Simulation summary

According to r²SCAN+DMFT at 600 K, paramagnetic, La4Mo6O19 (I23) (double counting: following, bands: r2scan, kelvin: 600) has a charge gap of the paramagnetic DMFT solution of 0.0 eV, a maximum persistent local magnetic moment along one axis in the paramagnetic state (DMFT) of 0.34 Bohr magnetons and a largest equal-time local moment along one axis in DMFT of 1.58 Bohr magnetons.
At the r²SCAN+DMFT at 600 K with a fixed double counting, paramagnetic level, cubic Cr3CoNiSiC (F-43m) (double counting: fixed, bands: r2scan, kelvin: 600) shows a charge gap of the paramagnetic DMFT solution of 0.0 eV, a maximum persistent local magnetic moment along one axis in the paramagnetic state (DMFT) of 0.80 Bohr magnetons and a largest equal-time local moment along one axis in DMFT of 2.15 Bohr magnetons.